{"compound": "As DB (AsGaIn back-bonded) near Al2O3/In0.5Ga0.5As(001) with As termination", "system": "1.4 Å into the In0.5Ga0.5As from interface 2, the lower As-terminated (001) face of In0.5Ga0.5As against Al2O3, total charge 0, reaction: among the atoms of As-H + HCl, a step that breaks As-H, As-H and Ga-As and forms As-As and H-H", "method": "DFT-r2SCAN", "remark": "one path at one site in one model; a more direct path may be much lower; not checked against measurements", "energy of the transition state with respect to a lone neutral passivated site and a free HCl molecule [eV]": 0.94}